{"compound": "La₄PdNi", "space_group": "P4/mcc, tetragonal", "system": "neutral missing lanthanum atom (VLa), 24-atom supercell", "method": "SOGGA", "density of states N(E) averaged over approximately E_F ± 0.4 eV [states/eV per atom]": 1.159}